Computed values

Within LDA + Landauer transport, Co at the Σ9 symmetric tilt GB in fcc Rh with boundary plane (114) and tilt axis [1-10] (dopant on Rh site, 3.26 dopant atoms/nm²) (remark: the same calculation in r2SCAN missed its lab check on pure metals' clean boundaries; the functionals differ widely on the added resistance; what a magnetic solute adds depends strongly on the functional; may not be converged) is found to have a specific resistance of one spin channel alone (spin up) of 0.894 fΩ m² and a specific resistance of one spin channel alone (spin down) of 0.898 fΩ m². a symmetric Σ9 (221)[1-10] tilt boundary with Mn-for-Al substitution in RuAl (CsCl prototype) (solute coverage 3.75 atoms/nm²) was studied in r2SCAN + Landauer transport (remark: this method missed its lab check on pure metals' clean boundaries; the solute hardly binds there; the solute's site lies off the boundary plane; what a magnetic solute adds depends strongly on the functional; may not be converged), where its specific resistance of one spin channel alone (spin up) equals 2.45 fΩ m² and its specific resistance of one spin channel alone (spin down) equals 2.22 fΩ m². Mn substituting for Cu at the Σ5 (310)[001] symmetric tilt grain boundary in θ-CuAl2 (2.2 solute atoms per nm²) was studied in r2SCAN + Landauer transport (remark: this method missed its lab check on pure metals' clean boundaries; may include another fault beside the boundary; the solute hardly binds there; the solute's site lies off the boundary plane; the functionals differ widely on the added resistance; what a magnetic solute adds depends strongly on the functional; the functionals differ on the solute's moment; may not be converged), where its specific resistance of one spin channel alone (spin up) equals 1.15 fΩ m² and its specific resistance of one spin channel alone (spin down) equals 1.68 fΩ m².